We ran r2SCAN meta-GGA on ordered GaP0.4As0.6 [Imm2] and found that its atomic volume is 21.7 Å^3/atom. When a La dopant on a Ti site in half-Heusler titanium nickel tin [F-43m] (site fraction 1/8) is calculated with GGA-PBEsol, the lattice parameter a is 5.961 angstrom, the avg. dopant–NN distance (4 neighbors) is 2.686 angstrom and the volume change per atom is 4.803 %. We ran r2SCAN meta-GGA on a neutral Cd vacancy (site 2 of 2) in CdZn3O4 [Cm] (32-atom cell, from the pure elements) (remark: doubtful: it includes the strain energy of another functional's geometry) and found that its defect formation energy is 5.29 eV. We ran r2SCAN meta-GGA on Ti3CN2 [I4/mmm] and found that its average DOS within approximately ±0.4 eV of the Fermi level is 0.329 states/eV per atom.